With N12-SX, we obtain for the tetragonal Cd4Te5Zn(100) surface (space group I-4, tetragonal) (10.1 Å slab) an electron affinity (EA) of 3.60 eV.
Calculations on the tetragonal NbO5V(100) surface (space group P4/nmm, tetragonal) (13.5 Å slab) with PBEsol+U yield an electron affinity (EA) of 5.40 eV.
Calculations on the orthorhombic O3Sr(100) surface (space group Aea2, orthorhombic) (11.7 Å slab) with DFT (LDA) yield an electron affinity (EA) of 2.06 eV.
With PBEsol+D3(BJ), we obtain for the (010) surface of Ga2AlP2Sb (space group Cm) (6.0 Å film) an electron affinity (EA) of 4.99 eV.
Calculations on the rhombohedral Cd2S3SeZn2(11-20) surface (space group R3m, rhombohedral) (10.0 Å slab) with DFT (LDA) yield an electron affinity (EA) of 4.17 eV.
With r²SCAN-L, we obtain for a (110)-oriented slab of CuScSe2 (approximately 11 Å thick, indexed in the unit cell of the ordered structure) an electron affinity (EA) of 4.09 eV.
Calculations on the monoclinic BiCuSnTe3(010) surface (space group P21/m, monoclinic) (8.5 Å slab) with DFT-HSE06 yield an electron affinity (EA) of 3.83 eV.
Calculations on a 2D form of Hf3S8Te2Zr2 with DFT-HSE06 yield an electron affinity (EA) of 4.87 eV.
With WC, we obtain for the rhombohedral As3Ga5PSb(11-20) surface (space group R3m, rhombohedral) (6.1 Å slab) an electron affinity (EA) of 4.72 eV.
Calculations on the tetragonal hafnium germanate(100) surface (space group P-421m, tetragonal) (11.6 Å slab) with rSCAN yield an electron affinity (EA) of 4.18 eV.
Calculations on the tetragonal barium chromate(110) surface (space group I41/amd, tetragonal) (11.1 Å slab) with HSE12 yield an electron affinity (EA) of 3.78 eV.
With BLYP+D3(BJ), we obtain for a 2D form of hexagonal aluminum monoselenide (space group P63mc, hexagonal) (thickness 1 layer) an electron affinity (EA) of 3.26 eV.